Calculated properties

B-Nb2O5 (C2/c), Y at the Nb position, 1 in 8
functional: vdW-DF
remark: doubtful: it includes the strain energy of another functional's geometry
substitutional energy: 2.30 eV

Hf5Si3 (hafnium silicide) (P63/mcm), Ga at the Si position, 1 in 12
functional: MS1
remark: doubtful: it includes the strain energy of another functional's geometry
substitutional energy: 0.38 eV

Ni2GeO4 (Fd-3m), Al at the Ni position, 1 in 8
functional: PBEsol
substitutional energy: -4.67 eV

ordered Sn0.5Ge0.4375Si0.0625 (P1), Al at the Ge position (site 6 of 7), 1 in 14
functional: PET-OMat-S (machine-learned potential)
substitutional energy: -0.06 eV

GaIn2As2Sb (I-4m2), Cd at the In position, 1 in 10
functional: r2SCAN
substitutional energy: 0.66 eV

BaIrNiSi2 (barium iridium nickel silicide) (I-4m2), Co at the Ni position, 1 in 5
functional: PBEsol
substitutional energy: -0.11 eV

Ruddlesden-Popper Ba2SnO4 (I4/mmm), Y substituting for Ba, 1 in 10
functional: r2SCAN+SOC
remark: doubtful: it includes the strain energy of another functional's geometry
substitutional energy: 0.73 eV

TiCuAl6 (P4/mmm), Mg substituting for Ti, 1 in 4
functional: MACE-MPA-0 (machine-learned potential)
substitutional energy: 1.86 eV